Computed values

Crystal; Case; Functional; Remark; Result
ligand substitution [Ti(H2O)6]³⁺ + C5H7O2⁻ → [Ti(C5H7O2)(H2O)4]²⁺ + 2 H2O in water; ligand, in any protonation state: acetylacetonate; ωB97M-V/SMD//B3LYP-D4 with no outer waters; "this method missed its lab check; the method's mean absolute error on like measurements is 9.3 log units"; "log10 of the stability constant at 25 °C 25.3; standard molar Gibbs energy of reaction at 25 °C -144.3 kJ mol⁻¹"
aqueous-phase displacement of H2O from the [RuBr(H2O)5]²⁺ ion by Br⁻ to form [RuBr2(H2O)4]⁺; -; ωB97M-V/SMD//B3LYP-D4 with 12 explicit outer waters; "this method missed its lab check; the method's mean absolute error on like measurements is 2.5 log units"; "log10 of the stability constant at 25 °C 0.3; standard molar Gibbs energy of reaction at 25 °C -1.5 kJ mol⁻¹"
complexation reaction [V(H2O)6]³⁺ + C2H6O7P2²⁻ = [V(C2H6O7P2)(H2O)4]⁺ + 2 H2O in water; ligand, in any protonation state: 1-hydroxyethane-1,1-diphosphonate; ωB97M-V/SMD//B3LYP-D4 with 12 explicit outer waters; "this method missed its lab check; the method's mean absolute error on like measurements is 2.5 log units"; "log10 of the stability constant at 25 °C 8.0; standard molar Gibbs energy of reaction at 25 °C -45.6 kJ mol⁻¹"
the aqueous equilibrium [Pt(C2H3O2)(H2O)3]⁺ + C2H3O2⁻ ⇌ [Pt(C2H3O2)2(H2O)2] + H2O; ligand, in any protonation state: acetate; LC-ωPBE-D3(BJ)/SMD//B3LYP-D4 with no outer waters; "the same calculation in ωB97M-V/SMD missed its lab check; the method's mean absolute error on like measurements is 10.4 log units"; log10 of the stability constant at 25 °C 11.8
ligand exchange reaction [Cd(C3H4N2)(H2O)5]²⁺ + C3H4N2 → [Cd(C3H4N2)2(H2O)4]²⁺ + H2O in water; ligand, in any protonation state: imidazole; r2SCAN-D4/SMD//B3LYP-D4 with no outer waters; "the same calculation in ωB97M-V/SMD missed its lab check; the method's mean absolute error on like measurements is 10.1 log units"; log10 of the stability constant at 25 °C 2.4
ligand substitution [Ru(CH2N5)(H2O)5]⁺ + CH2N5⁻ → [Ru(CH2N5)2(H2O)4] + H2O in aqueous solution; ligand, in any protonation state: 5-aminotetrazolate; ωB97M-V/C-PCM//B3LYP-D4 with no outer waters; the same calculation in ωB97M-V/SMD missed its lab check; log10 of the stability constant at 25 °C 12.6
aqueous Br⁻ association ([Hg(H2O)6]²⁺ + Br⁻ = [HgBr(H2O)4]⁺ + 2 H2O); -; DLPNO-CCSD(T)/CBS//B3LYP-D4 plus ωB97M-V/SMD solvation with no outer waters; "the same calculation in ωB97M-V/SMD missed its lab check; the method's mean absolute error on like measurements is 9.5 log units"; log10 of the stability constant at 25 °C 22.7
aqueous-phase complex formation equilibrium [Ce(H2O)8]³⁺ + NCS⁻ ⇄ [Ce(NCS)(H2O)7]²⁺ + H2O; ligand, in any protonation state: thiocyanate; r2SCAN-D4/SMD//B3LYP-D4 with no outer waters; "the same calculation in ωB97M-V/SMD missed its lab check; the method's mean absolute error on like measurements is 10.1 log units; Ce's f orbital was held fixed, which can move it by several kJ/mol"; log10 of the stability constant at 25 °C 4.5
the aqueous equilibrium [Hg(CH3N5)(OH)(H2O)2]⁺ + CH2N5⁻ ⇌ [Hg(CH2N5)2(H2O)3]; ligand, in any protonation state: 5-aminotetrazolate; r2SCAN-D4/SMD//B3LYP-D4 with 12 explicit outer waters; "the same calculation in ωB97M-V/SMD missed its lab check; the method's mean absolute error on like measurements is 2.9 log units"; log10 of the stability constant at 25 °C 7.8
the aqueous equilibrium [Ce(SO4)(H2O)7]²⁺ + SO4²⁻ ⇌ [Ce(SO4)2(H2O)5] + 2 H2O; ligand, in any protonation state: sulfate; PBE0-D3(BJ)/SMD//B3LYP-D4 with 12 explicit outer waters; "the same calculation in ωB97M-V/SMD missed its lab check; the method's mean absolute error on like measurements is 3.3 log units"; log10 of the stability constant at 25 °C 10.1
C3H4N2 binding to [Cr(C3H4N2)(H2O)5]³⁺ in water (giving [Cr(C3H4N2)2(H2O)4]³⁺ + H2O); ligand, in any protonation state: imidazole; PBE0-D3(BJ)/SMD//B3LYP-D4 with no outer waters; "the same calculation in ωB97M-V/SMD missed its lab check; the method's mean absolute error on like measurements is 10.0 log units"; log10 of the stability constant at 25 °C 7.5
the aqueous equilibrium [In(C6H5N3)(H2O)5]³⁺ + C6H5N3 ⇌ [In(C6H5N3)2(H2O)4]³⁺ + H2O; ligand, in any protonation state: benzotriazole; r2SCAN-D4/SMD//B3LYP-D4 with no outer waters; "the same calculation in ωB97M-V/SMD missed its lab check; the method's mean absolute error on like measurements is 10.1 log units"; log10 of the stability constant at 25 °C 0.9